First-principles data

formula, symmetry, case, functional, remark, result
ScIrAl2, Cmcm, -, GGA-PBEsol, -, electronic DOS in a window of about ±0.2 eV centered on the Fermi energy 0.573 states/eV per atom; Hill-averaged shear modulus GH 49.21 GPa; modulus of elasticity (Hill average) 130.4 GPa; VRH Poisson's ratio 0.325; polycrystalline longitudinal sound velocity 5.168 km/s; polycrystalline transverse sound velocity 2.630 km/s
Mg5HfAg4(1 1 0) slab, P4/mmm, 8.9 Å film, r2SCAN+SOC, -, electronic DOS in a window of about ±0.2 eV centered on the Fermi energy 0.518 states/eV per atom
Zr2O, Pnnm, "(110) surface, 11.4 Å film", HSEsol, -, electronic DOS in a window of about ±0.2 eV centered on the Fermi energy 0.505 states/eV per atom
Ta4MoCr, P4/mmm, "(110) surface, 11.2 Å film", HSE, -, electronic DOS in a window of about ±0.2 eV centered on the Fermi energy 0.585 states/eV per atom
Pt4NiCu4, -, "slab cut parallel to the (001) plane, about 7 Å thick (on the ordered crystal's own axes), with Ag for the outermost Cu", HSE, -, electronic DOS in a window of about ±0.2 eV centered on the Fermi energy 0.516 states/eV per atom
Ag9Cu(1 1 0) slab, P4/m, 9.0 Å film, r2SCAN+D3(BJ)-ATM+SOC, -, electronic DOS in a window of about ±0.2 eV centered on the Fermi energy 0.294 states/eV per atom
TiPd2, I4/mmm, "(001) surface, 4.3 Å film", r2SCAN+SOC, -, electronic DOS in a window of about ±0.2 eV centered on the Fermi energy 0.797 states/eV per atom
Pt4Ni4Ga, -, "(100) film, about 8 Å thick (on the ordered crystal's own axes)", DFT-LDA, -, electronic DOS in a window of about ±0.2 eV centered on the Fermi energy 1.514 states/eV per atom; spin polarization P close to the Fermi level -43.07 %; largest local spin magnetic moment μ_spin 0.560 Bohr magnetons
CaCu9Cd2, -, "slab cut parallel to the (100) plane, about 8 Å thick, with Zn for the outermost Cd", SG4, doubtful, electronic DOS in a window of about ±0.2 eV centered on the Fermi energy 0.331 states/eV per atom
Sc5Ru4Au, P4/mmm, -, DFT-LDA, -, electronic DOS in a window of about ±0.2 eV centered on the Fermi energy 0.590 states/eV per atom
Ba3Ag2Sn2(0 1 0) slab, C2/m, 12.4 Å film, r²SCAN, -, electronic DOS in a window of about ±0.2 eV centered on the Fermi energy 0.532 states/eV per atom
Ge3Te4, -, "slab cut parallel to the (001) plane, about 12 Å thick", r²SCAN, -, electronic DOS in a window of about ±0.2 eV centered on the Fermi energy 0.332 states/eV per atom